crystal	symmetry	case	measured	method	result
TiTa2Fe3	P4/mmm	-	-	LDA	lowest optical phonon at the zone centre (negative if imaginary) 76.76 cm⁻¹
C8H6F3NO	P-1, No. 2	under 3 GPa pressure	-	rVV10	lowest optical phonon at the zone centre (negative if imaginary) 60.29 cm⁻¹
rutile MgF2	P42/mnm	+2% biaxial strain in the (110) plane	unstrained MgF2 (P42/mnm): refractive index = 1.38 (approximate); unstrained MgF2 (rutile, P42/mnm): electronic permittivity = 1.91	r2SCAN	lowest optical phonon at the zone centre (negative if imaginary) 96.12 cm⁻¹; mean electronic relative permittivity 1.946; long-wavelength refractive index (mean over directions) 1.395
hcp Cu	-	+1.5% isotropic strain within the (0001) plane	-	PBEsol	lowest optical phonon at the zone centre (negative if imaginary) 118.1 cm⁻¹